Computed values

Calculations on KLaHfTiO6 (Pmm2) (2 + 2 superlattice) with SevenNet-0+D3(BJ) (machine-learned potential) yield a volume of 13 Å³ per atom.